First-principles data

HSE06 run on hexagonal Ti₃Co₂Ir₃ (P6̄2m) finished: calculated bandgap energy = 0.00 eV
HSE12s run on hexagonal SrPtAs (P6₃/mmc) finished: mean atomic volume = 23.6 Å^3/atom
HSE06 run on rhombohedral BaAlGaB₂O₇ (R3), +2.4% uniaxial strain along [11-20] finished: calculated lowest direct bandgap = 6.108 eV
r²SCAN+SOC run on monoclinic PtAl₆ (C2/m) finished: mean atomic volume = 15.4 Å^3/atom